DFT results

Si(100)-(2×1) with the dangling bond of every dimer atom saturated by one H, surface Si atom (bonded to 3 Si, and to O of the adsorbate; level with the adsorbate-free surface's top heavy atom) beside reacted MeCHO (turned into C2H5O (with H from the slab, on Si)), adsorbed at a surface density of 0.85 × 10¹⁴ per cm² by HSE06 ΔSCF on r²SCAN+rVV10 geometries (remark: other products may be lower) => Si 2p3/2 binding energy (referenced to the vacuum level of the adsorbate-free surface, calibrated to one measured line) 104.72 eV, XPS chemical shift of Si 2p3/2 from the substrate component 0.81 eV
α-cristobalite SiO2(101) slab with a surface Cl density of 4.9 atoms/nm² by HSE06 ΔSCF on r²SCAN+rVV10 geometries (remark: its lab check passed, but had no case like this) => interior Si 2p3/2 XPS peak position (ca. 5 Å deep) on a vacuum-referenced binding-energy scale calibrated with one measured line 109.07 eV, interior O 1s XPS peak position (ca. 5 Å deep) on a vacuum-referenced binding-energy scale calibrated with one measured line 538.41 eV
pristine NiSi(010) in the Pnma setting with b as the smallest lattice parameter, surface Si atom (bonded to 4 Ni and Si, and to Cl of the adsorbate; level with the adsorbate-free surface's top heavy atom; one of 2 alike) beside intact adsorbed TiCl4, adsorbed at a surface density of 0.89 × 10¹⁴ per cm² by PBEsol ΔSCF on r²SCAN+rVV10 geometries (remark: its lab check passed, but had no case like this; the thin slab distorts; the surface is metastable, as it has a lower form; may be in another magnetic state; at best metastable, as a reacted form is lower) => Si 2p3/2 BE (vs. E_F, one-point calibration to experiment) 100.04 eV, XPS chemical shift of Si 2p3/2 from the substrate component 0.28 eV